DFT results

With r2SCAN+rVV10, we obtain for the tetragonal Pd₄Se(001)/hexagonal AuSn(0001) interface a shortest distance across of 2.63 Å.
With r2SCAN meta-GGA, we obtain for a molybdenum monoboride contact on cadmium selenide (0001) an interface energy of 1.66 J/m².
With r2SCAN+rVV10, we obtain for the B3 beryllium telluride (110)/tetragonal zinc tin arsenide (110) interface a work of separation of 1.32 J/m², a shortest distance across of 2.22 Å and an interface dipole of -0.05 eV.
Calculations on Fm-3m LuN(100) on Fm-3m MnSe(100) with r2SCAN+rVV10 yield a work of separation of 0.82 J/m², a shortest distance across of 2.02 Å and an interface dipole of -0.92 eV.
With r2SCAN+rVV10, we obtain for the lanthanum(001)/B-terminated CuAl2-type dimolybdenum boride (001) interface a work of separation of 2.96 J/m², a work of adhesion (at most twice the metal's surface energy) of 1.68 J/m², a contact angle of 0 degrees and a spacing of 1.95 Å.
With r2SCAN+rVV10, we obtain for the monoclinic barium orthotitanate (101̄)/cubic cesium fluoride (110) interface a work of separation of 0.85 J/m², a shortest distance across of 2.67 Å and an interface dipole of 1.78 eV.
Calculations on an erbium monosulfide contact on 4H-SiC(0001) with r2SCAN meta-GGA yield an interface energy of 1.46 J/m².
Calculations on a BeSi₃ electrode on a-HfO₂ with r2SCAN with HSE06 band edges (remark: a learned potential made the glass; doubtful) yield a hole barrier of 4.283 eV.
With r2SCAN+rVV10 with HSE06 band edges, we obtain for the cubic indium phosphide (110)/cubic cadmium selenide (110) interface, fit 2 (remark: this method missed its lab check) a valence offset (film less substrate) of 0.43 eV and a conduction offset (film less substrate) of 0.42 eV.
Calculations on WSTe/HfSeS bilayer with HSE06 with r2SCAN's spin-orbit shift (remark: unreliable, as it has next to no gap) yield a calculated lower sheet's gap of 1.411 eV and a calculated upper sheet's gap of 1.649 eV.
Calculations on the tetragonal AlInP₂(100) [zincblende (110)]/cubic silicon(110) interface, fit 3 with r2SCAN+rVV10 yield a work of separation of 2.75 J/m², a shortest distance across of 2.27 Å and an interface dipole of -0.28 eV.
With r2SCAN+rVV10 with HSE06 band edges, we obtain for the cubic CsHgF₃(110)/chalcopyrite silver gallium telluride (101) interface a valence offset (film less substrate) of -1.99 eV and a conduction offset (film less substrate) of -0.72 eV.
Calculations on 1L-PdSe₂ supported on aluminum(111) with r2SCAN+rVV10 (remark: the sheet didn't stay whole) yield a unrelaxed work of separation of 1.961 J/m², a spacing of 2.261 Å, a work function of the contact of 4.122 eV and a change of vacuum level on adding the sheet of 0.948 eV.
Calculations on a palladium hydride contact on germanium(110) with r2SCAN meta-GGA yield an interface energy of -0.35 J/m².
With r2SCAN+rVV10 with HSE06 band edges, we obtain for MoTeS on WTeSe an electron barrier from the lower sheet into the upper of -0.773 eV.
With r2SCAN+rVV10 with HSE06 band edges, we obtain for W₀.₅Mo₀.₅S₂/MoTeSe bilayer (remark: this method failed a lab check: barrier for holes) a hole barrier from the lower sheet into the upper of 0.298 eV.